Simulation summary

LaSnTe (I4/mmm, #139) was studied in r²SCAN+rVV10, where its electronic density of states N(EF) with SO coupling equals 0.60 per eV per atom.

Ti2TaSb (Ama2, #40) was studied in DFT-r2SCAN, where its PDOS(EF) of titanium 3d orbitals per eV per atom of Ti equals 1.08, its PDOS(EF) of tantalum 5d orbitals per eV per atom of Ta equals 0.80, its PDOS(EF) of antimony 5s orbitals per eV per atom of Sb equals 0.010 and its PDOS(EF) of antimony 5p orbitals per eV per atom of Sb equals 0.096.

KNa4Cu3F12 (Im-3, #204) was studied in DFT-r2SCAN, where its total magnetic moment per atom equals 0.1 μB/atom.

HfZrRh (I4mm) was studied in DFT-r2SCAN, where its 5d orbital population per Hf atom (occupied states) equals 2.9, its mean energy of the filled hafnium 5d states measured from the Fermi level equals -2.01 eV, its 4d orbital population per Zr atom (occupied states) equals 3.0, its mean energy of the filled zirconium 4d states measured from the Fermi level equals -1.83 eV, its 4d orbital population per Rh atom (occupied states) equals 8.3 and its mean energy of the filled rhodium 4d states measured from the Fermi level equals -3.10 eV.

Within DFT-r2SCAN, Ba3LuRu2O9 (P63/mmc) is found to have a total magnetic moment per atom of 0.0 μB/atom.

Within DFT-r2SCAN, Sc2ZrRu (Imm2, #44) is found to have an average volume per atom of 20 Å3/atom.

Ca2RuAl3 (P63/mmc, #194) was studied in DFT-r2SCAN, where its lightness in the CIE L*a*b* color space equals 79, its CIELAB a* equals -5, its color parameter b* equals 2 and its C* equals 5.

ZrTaAl (Imma, #74) was studied in DFT-r2SCAN, where its absorptive part of the interband relative permittivity at 0.5 eV equals 79, its absorptive part of the interband relative permittivity at 0.75 eV equals 50, its absorptive part of the interband relative permittivity at 1 eV equals 37, its absorptive part of the interband relative permittivity at 1.25 eV equals 32, its absorptive part of the interband relative permittivity at 1.5 eV equals 24 and its absorptive part of the interband relative permittivity at 2 eV equals 21.

Rb2Pd2NpSe4 (C2/m, #12) was studied in DFT-HSE06, where its theoretical energy band gap equals 0.0 eV.

Within DFT-r2SCAN, TaMnRuGa (F-43m, #216) is found to have a plasma energy ħω_p of 3.01 eV, a r.m.s. Fermi speed of 3.24 ×10⁵ m/s and a product of resistivity and mean free path of 18.3 ×10⁻¹⁶ Ω m².

Mg15Ag (P-6m2, #187) was studied in DFT-r2SCAN, where its average atomic basin volume of magnesium from Bader analysis equals 13.8 Å^3 and its average atomic basin volume of silver from Bader analysis equals 47.7 Å^3.

Within DFT-r2SCAN, Mg6Ag5Bi (Immm, #71) is found to have an absorptive part of the interband relative permittivity at 0.5 eV of 100, an absorptive part of the interband relative permittivity at 0.75 eV of 78, an absorptive part of the interband relative permittivity at 1 eV of 55, an absorptive part of the interband relative permittivity at 1.25 eV of 37, an absorptive part of the interband relative permittivity at 1.5 eV of 34 and an absorptive part of the interband relative permittivity at 2 eV of 18.

Hf6CoZn2 (P-62m, #189) was studied in DFT-r2SCAN, where its total magnetic moment per atom equals 0.1 μB/atom.

ZnZr8N4 (I4/m, #87) was studied in DFT-r2SCAN, where its bulk elastic modulus equals 145 GPa.

C14H14O2Se (P-1) was studied in r²SCAN+rVV10, where its electric field gradient (EFG) Vzz at selenium nuclei equals -39.8 ×10²¹ V/m² and its Se-site field-gradient asymmetry parameter equals 0.77.

Within r²SCAN+U, Ce2SCl4 (C2/c) is found to have a valence-band separation Ev1 − Ev2 within the VBM spin channel of 0.00 eV and a ΔE to VB top of opposite spin of 1.00 eV.

Within r²SCAN shifted to the HSE06 gap+SOC, FrIF2 (R-3m, #166) is found to have a no(589 nm) of 1.54 and a RI at 589 nm (along c) of 1.75.

Within DFT-r2SCAN, Cr2MnSi6 (C222, #21) is found to have a ΔEf of -0.2 eV/atom.

La2PdGa8 (P4/mmm, #123) was studied in DFT-r2SCAN, where its lightness in the CIE L*a*b* color space equals 87, its CIELAB a* equals -2, its color parameter b* equals 1 and its C* equals 2.

Ba2LaInS5 (Cmc21) was studied in r²SCAN+rVV10, where its modulus of the indium nuclear quadrupole coupling e²Qq/h equals 214 MHz and its highest In NQR frequency equals 34.1 MHz.

Within r²SCAN+rVV10, Sn3AsTeSe (P21/m, #11) is found to have a NN Sn–Se separation of 2.80 Å, a NN Sn–As separation of 2.87 Å and a NN Sn–Te separation of 3.12 Å.

MgGa6Sn2 (C2/m, #12) was studied in DFT-r2SCAN, where its absorptive part of the interband relative permittivity at 3 eV equals 8.2 and its absorptive part of the interband relative permittivity at 5 eV equals 2.1.

CaMgTi2O6 (R3, #146) was studied in DFT-r2SCAN, where its hydrostatic pressure coefficient of the energy gap equals 5.0 meV/GPa, its theoretical ∂Eg/∂(ln V) equals -0.77 eV, its theoretical aV (lowest direct gap) equals -0.70 eV and its bulk modulus equals 155 GPa.

Co3Zn5 (Cmmm, #65) was studied in DFT-r2SCAN, where its relative change in magnetic moment per unit volumetric strain, (dM/M)/(dV/V) equals 0.77 and its bulk modulus equals 133 GPa.

Sc3GaS6 (Cmc21, #36) was studied in DFT-r2SCAN, where its electric field gradient (EFG) Vzz at gallium nuclei equals -3.45 ×10²¹ V/m², its Ga-site field-gradient asymmetry parameter equals 0.56, its modulus of the gallium nuclear quadrupole coupling e²Qq/h equals 14.3 MHz and its highest Ga NQR frequency equals 7.50 MHz.

Within DFT-r2SCAN, Sc5Ru2 (C2/c, #15) is found to have a lightness in the CIE L*a*b* color space of 77, a CIELAB a* of -1, a color parameter b* of -1 and a C* of 1.

ScMoAl (Imma, #74) was studied in DFT-r2SCAN, where its dip position in the reflection spectrum equals 410 nm and its reflectance at the dip equals 49 %.

Ce3CmZr4O14 (R-3m) was studied in r²SCAN+U, where its ΔEf equals -3.9 eV/atom.

Within r²SCAN+rVV10, C19H13N5O2 (Cc, #9) is found to have a NN H–O separation of 1.04 Å, a NN C–H separation of 1.08 Å, a NN C–O separation of 1.22 Å, a NN C–N separation of 1.31 Å and a minimum C–C interatomic distance of 1.38 Å.

Within DFT-r2SCAN, ZrPd3Zn2 (P-3m1, #164) is found to have a shear modulus μ of 17.9 GPa, an elastic modulus of 51.6 GPa, a transverse contraction ratio of 0.44, a D_calc of 9.64 g cm⁻³, a bulk modulus of 153 GPa and a universal anisotropy index A^U of 33.

CaLaSeS (R3m, #160) was studied in r²SCAN+rVV10, where its modulus of the lanthanum nuclear quadrupole coupling e²Qq/h equals 9.38 MHz, its highest La NQR frequency equals 2.01 MHz, its electric field gradient (EFG) Vzz at selenium nuclei equals 1.13 ×10²¹ V/m², its Se-site field-gradient asymmetry parameter equals 0.00, its electric field gradient (EFG) Vzz at sulfur nuclei equals -0.34 ×10²¹ V/m² and its S-site field-gradient asymmetry parameter equals 0.00.

Within r²SCAN+rVV10, C14H12MnNO3 (P-1) is found to have a hole mass along an axis tilted 4° from [10−1] of 5.9 m_0 and a hole band mass in a direction inclined at 24° to [100] of 8.6 m_0.